First-principles data

## the reaction CH2N* → CH2* + N* on Mo/Si-terminated tetragonal MoSi2(110)
RPBE//rev-vdW-DF2 results
energy barrier for the surface reaction from the adsorbed initial state: 1.42 eV

## tantalum carbide (TaC) [Fm-3m], Sb impurity, chemical potentials bounded by the elemental phases or spontaneous vacancy formation, competing compounds not considered
optB86b-vdW on r²SCAN geometries results
remark: not checked against measurements
Q_int (equilibrium, Ta-rich, from the most stable site): 11.78 eV
Q_int (equilibrium, C-rich, from the most stable site): 12.38 eV

## excess hydrogen atom in a-TaC, most stable site in one supercell, with Ta atoms at 1.97, 2.02 and 2.03 Å
DFT (r2SCAN) results
remark: a learned potential made the glass
ω_min of the three H vibrational modes in the frozen-host approximation: 819 1/cm
frequency of the second-lowest of the three hydrogen vibrational modes with the host held fixed: 1161 1/cm
H vibrational frequency (frozen host, highest of three modes): 1190 1/cm

## amorphous In-Ga-Zn-O (In:Ga:Zn = 2:1:1), Ga atom (bonded to 4 O; 3.73 Å from the defect) at an O vacancy holding one H (charge -1; as H on metal; the missing O was bonded to 1 In, 1 Ga and 1 Zn; nearest metals Ga at 1.5 Å, In at 1.8 Å, Zn at 2.1 Å, In at 3.6 Å and In at 3.6 Å)
HSE06 on r²SCAN geometries results
remark: such values missed their lab check; a learned potential made the glass; it may ionize in a larger cell; metals trap two of the electrons, and in HSE06 such forms are almost never as stable as charge +1
⁷¹Ga quadrupole coupling constant (C_Q): -16.9 MHz

## β-Si3N4(0001) with NH2 and NH coverages of 6.0 and 6.0 nm⁻², band of the antisymmetric N-H stretch of weakly hydrogen-bonded NH2 bonded to Si (5 modes per cell) at the reacting site before the step Ru(dmbd)(CO)3 → Ru(dmbd)(CO)2* + CO (dmbd = 2,3-dimethylbutadiene), slab model with a cell area of 1.5 nm²
DFT (PBEsol) results
remark: not checked against measurements; rough, from few k-points
absolute IR intensity A per cell (E ∥ surface, both directions summed): 180 km/mol

## aqueous cleavage of the Si-As bond of SiH2(OH)-AsH2 (a cluster model of arsenic-doped silicon) by acid hydrolysis with H3O⁺, extra explicit waters: 3, etchant: 1 M, mechanism: associative
ωB97M-V/SMD//B3LYP-D4 results
remark: this method missed its lab check; probably too high, as the hydronium must stay beside the bond
contribution of the gas-phase electronic energy to Δ‡G at T = 25 °C: 4.2 kJ/mol
continuum solvation contribution to the Gibbs energy of activation at 25 °C: 28.4 kJ/mol
vibrational zero-point term in the activation Gibbs energy at T = 25 °C: -0.3 kJ/mol
thermal enthalpy contribution to the Gibbs free energy of activation at 25 °C: -3.7 kJ/mol
ΔG‡ − ΔH‡ at 25 °C (entropic term, −TΔS‡): 59.3 kJ/mol

## InGaZnO4 (amorphous, quench rate = 3 K/ps), O atom (neighbours Zn at 1.92 Å (which has 4 O), In at 2.07 Å (4 O), In at 2.12 Å (6 O), Zn at 2.16 Å (3 O); 2.67 Å from the defect) at an O vacancy with one H 2.2 Å away (charge -1; as H on metal; the missing O was bonded to 1 In, 1 Ga and 2 Zn; the metals nearest to the vacant site are Ga at 1.7 Å, Zn at 1.8 Å, Zn at 2.3 Å, In at 2.4 Å and Zn at 2.9 Å)
HSE06 on r²SCAN geometries results
remark: such values missed their lab check; a learned potential made the glass; metals trap two of the electrons, and in HSE06 such forms are almost never as stable as charge +1
¹⁷O NMR quadrupolar coupling parameter C_Q: -2.95 MHz
quadrupolar asymmetry: 0.67

## Ni2Si [Pnma], Os on Si's site, rich limits set by the pure elements or spontaneous vacancies, ignoring other compounds
DFT (r2SCAN) results
remark: not checked against measurements
Os impurity formation energy in the Ni-rich limit, referenced to bulk Os: 1.98 eV
Os impurity formation energy in the Si-rich limit, referenced to bulk Os: 3.56 eV